r2SCAN gives ordered Y2NiSi0.5Ge1.5 in Cm, no. 8 (remark: doubtful: it includes the strain energy of another functional's geometry) an alloy formation enthalpy from the C2/m parent compounds Y2NiSi2 and Y2NiGe2 of 6.722 meV atom⁻¹.

r2SCAN gives ordered Y2NiSi1.5Ge0.5 in Cm, no. 8 (remark: doubtful: it includes the strain energy of another functional's geometry) an alloy formation enthalpy from the C2/m parent compounds Y2NiSi2 and Y2NiGe2 of -2.147 meV atom⁻¹.